Simulation summary

Crystal  Case  Functional  Remark  Log10 of an upper bound on the high-pressure rate constant in s⁻¹ (200 °C)  Log10 of an upper bound on the high-pressure rate constant in s⁻¹ (300 °C)  Log10 of an upper bound on the high-pressure rate constant in s⁻¹ (400 °C)
gas-phase reaction In(allyl)Cl2 → InCl2 + allyl  -  a collision-limit estimate on r2SCAN-D4//PBE0-D3(BJ)  not checked against measurements  0.1  3.3  5.6
gas-phase reaction Mo(vtms)(CO)5 → Mo(CO)5 + SiMe3(vinyl)  vtms: vinyltrimethylsilane  a collision-limit estimate on PBE0-D3(BJ)  not checked against measurements  6.2  8.5  10.2
gas-phase reaction Zn(OH) → Zn + OH  -  a collision-limit estimate on PBE0-D3(BJ)  not checked against measurements  -4.8  -1.4  1.0
the gas-phase reaction [TaF5]2 → 2 TaF5  -  a collision-limit estimate on PBE0-D3(BJ)  not checked against measurements  9.1  10.7  11.9
the gas-phase reaction [AlMe2(OMe)]2 → 2 AlMe2(OMe)  -  a collision-limit estimate on r2SCAN-D4//PBE0-D3(BJ)  not checked against measurements  -6.8  -2.1  1.1
gas-phase reaction ReO3(OMe) → ReO3 + OMe  -  a collision-limit estimate on r2SCAN-D4//PBE0-D3(BJ)  not checked against measurements  -25.4  -17.7  -12.3
gas-phase reaction TeF → Te + F  -  a collision-limit estimate on ωB97M(2)//PBE0-D3(BJ)  not checked against measurements; spin-orbit coupling is treated only roughly  -22.7  -16.1  -11.4
the gas-phase reaction Zr(MeCp)I3 → Zr(MeCp)I2 + I  -  a collision-limit estimate on CCSD(T)//PBE0-D3(BJ)  not checked against measurements  -17.6  -11.5  -7.2